| Formula | Symmetry | Case | Theory | Remark | Principal ¹¹⁵In hyperfine coupling constant of smallest magnitude [MHz] | Principal ¹¹⁵In hyperfine coupling constant of intermediate magnitude [MHz] | Largest-magnitude principal value of the ¹¹⁵In hyperfine tensor [MHz] |
|---|---|---|---|---|---|---|---|
| InGaZnO4 (IGZO) | P2/m, monoclinic | zinc–oxygen divacancy, Ga and Zn ordered in rows, charge +1, spin 1/2, on the O site with 2 Ga and 2 Zn at a mean 1.99 Å, about C1 symmetry, nucleus: In with 6 O at 2.12 to 2.23 Å, 2.22 Å from the atom with the most spin | HSE | the isotropic part lacks core polarization | -200 | -207 | -209 |
| bixbyite In2O3 | Ia-3 | Ga on In's site, charge +1, spin 1/2, on the In site with 6 O at a mean 2.18 Å, about C1 symmetry, nucleus: In with 6 O at 2.12 to 2.32 Å, 4.85 Å from the atom with the most spin | HSE | the isotropic part lacks core polarization | -60.5 | -64.4 | -64.7 |